Simulation summary

When the etch step *Ta + *OH + HF(g) + H2O(g) → *Ta-F + H2O(g) + H2O(g) (HF turning OH into H2O, with H2O as the proton's relay) on noncrystalline Ta2O5 surface with 4.7 OH per 100 Å² (at a site with one Ta that starts bonded to O at 1.88, O at 1.89, O at 1.90, O at 1.91 and O at 2.05 Å, 1.27 nm² cell) is calculated with r²SCAN+rVV10 (remark: not checked against measurements; one patch of a glass that a learned potential made; the saddle may be that of another motion; the surface is metastable, as it has a lower form), the activation energy from the adsorbed state is 0.31 eV, the transition state energy ETS referenced to the free reactants is -1.28 eV and the Ea,rev (from adsorbed products) is 0.77 eV.

When Ni at an interstitial site (Ni_i) in c-BAs (neutral) is calculated with HSE06 (partly with r²SCAN force constants) + T-matrix (remark: not checked against measurements), the lowest frequency of resonant phonon scattering, identified from phase shifts, sharp or broad is 2.1 THz.